DFT results

| formula | space group | system | functional | result |
|---|---|---|---|---|
| Al2As3GaSi2 | #186 | - | HSE06 | electron complexity factor (HSE06) 12.2; me* (HSE06, lightest direction) 0.27 m_0; HSE06 conduction-band effective mass in the heavy-mass direction 4.28 m_0; minimum vertical separation between the two lowest conduction bands near the CBM (HSE06) 0.00 eV; assured electron complexity factor (HSE06) 12.2; assured electron density-of-states effective mass (HSE06) 2.05 m_0 |
| SSbSeTl | #2 | (100) facet | r2SCAN+rVV10 | γ_surf 0.28 J m⁻² |
| AlCuTe4Zn2 | #82 | - | HSE06 | theoretical minimum direct energy gap 2.04 eV; theoretical Eg (with SOC) 1.79 eV |
| TiTaRu4GaGe | P4/mmm | temperature: 300 | r2SCAN | Γ_4ph/Γ_total of heat-carrying phonons at room temperature (r2SCAN, BTE) 7.4 %; thermal-conductivity-weighted median phonon mean free path at room temperature from r2SCAN BTE calculations 26.6 nm |